MACE-MPA-0 (machine-learned potential) gives AgCo (P3m1) a cell volume per atom of 14.8 A^3/atom.